DFT results

hexagonal AgAlO$_{2}$ in P6$_{3}$/mmc | r²SCAN | total (electronic + ionic) dielectric constant: 10.0
orthorhombic TaCu in Cmcm | optB88-vdW | ΔH$_{f}$: 0.09 eV per atom
orthorhombic ordered K$_{2}$Si$_{0.5}$Ge$_{0.5}$Sb$_{2}$ in I222 | SevenNet-0 (machine-learned potential) | ΔH$_{f}$: -0.34 eV per atom
rhombohedral Sc$_{2}$S$_{3}$ in R$\bar{3}$c | PET-OMAD-S (machine-learned potential) | elastic tensor component C$_{44}$: 46.86 GPa | ν$_{VRH}$: 0.308 | isotropic aggregate V$_{P}$: 6.609 km/s | shear sound speed (polycrystalline): 3.482 km/s | θ$_{D}$^el: 423.1 K
Li2YAlSeS3 in Pm | GGA-PBEsol | computed direct gap E$_{g}$,dir: 1.729 eV
monoclinic MoZn in P2$_{1}$/m | HSE | computed band gap: 0.00 eV
PtGeSi in Imm2 | GGA-PBEsol (remark: without LO-TO splitting) | highest-frequency Γ mode without LO–TO splitting: 275 cm-1
Sr5MgS6 in C2/m, +2.4% uniaxial strain along [010], other dimensions held | PET-OMat-S (machine-learned potential) (remark: without LO-TO splitting) | highest-frequency Γ mode without LO–TO splitting: 250 cm-1